Computed values

## SiCl4 adsorbed on Co/Si-terminated CoSi(100) precovered with 6.8 Cl per nm², 1.17 nm² cell
rev-vdW-DF2 results
remark: this method missed its lab check on clean surfaces; it binds differently on the clean surface
E_ads − E_ads(clean surface), positive if weaker: 0.27 eV

## a-In–Ga–Zn–O with cation ratio In:Ga:Zn = 5:1:6, O atom (neighbours Ga at 1.89 Å (which has 4 O), In at 2.16 Å (4 O), In at 2.30 Å (5 O), In at 2.39 Å (5 O); 2.77 Å from the defect) at interstitial H (charge -1; as H on metal; nearest metals Zn at 1.6 Å, In at 2.0 Å, In at 3.3 Å, In at 3.3 Å and Zn at 3.4 Å)
DFT (r2SCAN) results
remark: such values missed their lab check; a learned potential made the glass; usually not the lowest form at this charge
¹⁷O NMR quadrupolar coupling parameter C_Q: -3.71 MHz
electric-field-gradient (EFG) asymmetry η: 0.78

## 4H-silicon carbide, vanadium substituting for silicon complexed with fluorine substituting for carbon, 4H polytype, charge +3, spin 1/2, on the quasi-cubic site of C and the quasi-cubic site of Si, about C1 symmetry, nucleus: Si with 4 C at 1.85 to 1.95 Å and 1 V at 2.58 Å, 2.58 Å from the atom with the most spin
DD-PBE0 on HSE06 geometries results
site spin magnetisation (Voronoi-cell integration): 0.009 electrons

## cubic indium oxide, gallium–carbon defect pair (Ga_In–C_O), charge +3, spin 1/2, on the In site with 6 O at a mean 2.19 Å, about C1 symmetry, nucleus: In with 5 O at 2.08 to 2.19 Å, 4.11 Å from the atom with the most spin
hybrid DFT (HSE06) results
remark: probably depends on the cell's size
C_Q(¹¹⁵In): -188 MHz
EFG asymmetry (V_xx − V_yy)/V_zz: 0.81
site spin magnetisation (Voronoi-cell integration): 0.076 electrons
PAW-sphere s spin population of the atom: 0.022 electrons
p-orbital spin population in the atom's PAW sphere: 0.008 electrons
atomic d spin population ρ_d (PAW sphere): 0.002 electrons

## N vacancy near the interface of SiO2 deposited on the polar faces of Al0.25Ga0.75N, in Al0.25Ga0.75N, 3.2 Å from interface 2 (Al0.25Ga0.75N (000-1), N face, against SiO2), 2 Al + 2 Ga neighbours
hybrid DFT (HSE06) results
remark: one site in one model; shallow levels aren't counted; includes a wider rearrangement of the stack
stable charge state q at E_F = E_V (Al0.25Ga0.75N): 3 e
q (E_F at Al0.25Ga0.75N CBM): -1 e

## Ru substituting for Si at the coincidence interface of C54 TiSi2(001) with Ru(0001), area per solute atom 0.79 nm², surface unit cell ratio 1:3, rotation angle 29.9°, Ru strain 2% and 1.4%, axis convention a < b < c
DFT (r2SCAN) results
remark: not checked against measurements; an idealized interface, with no sites tried inside the Ru; the conductor would break within itself first
energy to segregate from a substitutional site in bulk TiSi2 to the Ru fracture surface (negative if bound): 0.58 eV

## C (space group Fd-3m), Cd on C's site, charge +1, spin 3/2, about Td symmetry, nucleus: C with 4 C at 1.52 to 1.55 Å, 2.27 Å from the atom with the most spin, mean of 12 alike
hybrid DFT (HSE06) results
¹³C hyperfine tensor eigenvalue with the smallest absolute value: 8.36 MHz
¹³C hyperfine principal value A_2 (intermediate in magnitude): 8.44 MHz
¹³C hyperfine principal value A_zz (largest in magnitude): 13.8 MHz
core-polarization contribution to the ¹³C isotropic hyperfine coupling constant: -1.63 MHz

## complexation reaction [Hf(OH)4(H2O)2] + C6H6O ⇌ [Hf(C6H5O)(OH)3(H2O)2] + H2O in aqueous medium, ligand, in any protonation state: phenolate
r2SCAN-D4/SMD//B3LYP-D4 with 12 explicit outer waters results
remark: not checked against measurements, and ωB97M-V/SMD's mean absolute error on binding constants is 2.5 log units
logarithmic equilibrium constant log K at 25 °C: 1.7

## clean bixbyite Y2O3(111), reaction Y(tfac)3* + 3 H* (on O) → Y vacancy holding 3 H + Y(tfac)3(g) (tfac = trifluoroacetylacetonate) at a top Y atom (originally bonded to 5 O), 1.94 nm² surface cell
r2SCAN+rVV10 results
remark: not checked against measurements; a state may be metastable
E_des of the etch product: 6.22 eV

## a-In–Ga–Zn–O with cation ratio In:Ga:Zn = 1:4:1, O atom (neighbours Ga at 1.80 Å (which has 4 O), Ga at 1.81 Å (4 O)), no defects, quench no. 4, restructured to lower energy, spectral broadening 1 eV, energy calibration based on the experimental peak position of ZnO
LAK with a full core hole on r2SCAN geometries results
remark: not checked against measurements; a learned potential made the glass
oxygen K-edge photoabsorption cross section at peak 1 of 3: 1.13 Mb
absolute height of the 2nd of 3 peaks in the oxygen K-edge absorption spectrum: 0.70 Mb
σ_peak (O K-edge XAS, peak 3 of 3): 0.34 Mb

## reaction Ni(CO)4* → Ni(CO)3* + CO* on Ni/Si-terminated NiSi(111) precovered with 5.2 Cl per nm², surface cell area 1.16 nm²
RPBE//rev-vdW-DF2 results
remark: the barrier may be far too high, as the path may not begin at the reactant's lowest pose; the layer rearranges into a higher form than its reference, and a lower one may exist; the search may have missed a lower arrangement of the layer; the barrier may be far too high, as the top wasn't joined to the reactant; no saddle, as the path falls straight to the products
top of the proposed energy profile, with the gas-phase reactant as the zero of energy: 2.25 eV

## bare Ir(111), ordered monolayer of the thiol C11H24OS (R-SH → RS* + ½ H2, R = 11-hydroxyundecyl), 5.24 molecules per nm², 1 per cell
rev-vdW-DF2 results
remark: not checked against measurements
substrate workfunction (WF) before SAM deposition: 5.79 eV

## H interstitial in 1:1:1 (In:Ga:Sn) amorphous In-Ga-Sn oxide
DFT (r2SCAN) results
remark: a learned potential made the glass; not checked against measurements; some of its traps are shallow in r2SCAN, and may ionise in a larger cell
standard deviation over sites of the energy difference ΔE (hydroxyl adjacent to two trapped electrons minus hydride) at charge -1: 0.20 eV

## oxygen vacancy near the interface of silicon (001) with SiO2, 5.9 Å into the amorphous SiO2 from interface 1, total charge 0, reaction: Si-Si + a free H atom → Si• + H-Si, or a bridge of H
LC-ωPBE results
remark: one path at one site in one model; an end point may not be fully relaxed; may include a change elsewhere in the stack; the path dips below its start; not checked against measurements
E_init relative to the isolated neutral site and a free H atom: 0.05 eV

## H loss from SiH2I2* to give SiHI2* and H* on the Si-terminated (10-12) facet of TaSi2 already carrying 9.2 Cl adatoms per nm², surface cell area 1.53 nm²
rev-vdW-DF2 results
remark: the layer has a lower arrangement that the search missed; the surface itself rearranges; counts from the reactant's rearranged layer; the top may be too high, as its layer is in a higher form than the reactant's; may include a further rebuilding of the surface; the layer is metastable
transition-state Si–H bond length for the bond being broken: 1.91 angstrom
imaginary frequency of the transition state (magnitude, rigid slab): 862 cm^-1
total net Bader charge of the adsorbed species in the TS geometry: -0.23 e
E_ZPE(TS) − E_ZPE(IS): -0.10 eV

## Ga–P bond cleavage in Ga(OH)2(H2O)-PH2 (a cluster model of GaP) by H3PO4 in aqueous solution, no explicit water beyond the model, etchant concentration 1 mol·L⁻¹, initial binding of the new group at the metal
ωB97M-V/SMD//B3LYP-D4 results
remark: this method missed its lab check; no saddle was found, so a constrained structure stands in for it; includes the metal's uptake of water; the metal may hold too few waters
electronic energy of TS3 (Ga-P bond cleavage) relative to the separated reactants: -70.4 kJ mol⁻¹